Calculated properties

[DFT (r2SCAN)] (1 0 2) BeHgTe2 surface [I-42d]: ionization energy = 5.4 eV
[DFT (r2SCAN)] (1 0 0) GaInZnSe4 surface [I-4]: ionization energy = 6.0 eV
[DFT (r2SCAN)] AgZn2AlO4 [I-42m], (101) surface: ionization energy = 5.8 eV
[DFT (r2SCAN)] (10-14) calcite-type magnesium carbonate surface: ionization energy = 7.1 eV